adsorbed HfBr$_{4}$ on Hf/N-terminated HfN(100) by rev-vdW-DF2 -> shortest adsorbate-to-substrate Hf–N bond distance 2.14 Å, nearest-neighbor distance from adsorbate Hf to surface Hf 3.18 Å, shortest adsorbate-to-substrate Br–Hf bond distance 2.76 Å, length of the Hf–Br bond in the adsorbed state 2.66 Å